First-principles data

| Formula | Symmetry | Case | Functional | Remark | ¹¹⁵In isotropic hyperfine constant [MHz] | Anisotropic ¹¹⁵In hyperfine interaction constant b (A∥ = a + 2b) [MHz] |
|---|---|---|---|---|---|---|
| bixbyite In₂O₃ | Ia3̄ | vanadium on the indium site, charge +1, spin 1/2, on the In site with 6 O at a mean 2.19 Å, about C2 symmetry, nucleus: In with 6 O at 2.17 to 2.27 Å, 3.78 Å from the atom with the most spin, mean of 2 alike | r2SCAN on HSE06 geometries | rough, as it's sensitive to the k-mesh; the isotropic part lacks core polarization | 10.7 | 0.60 |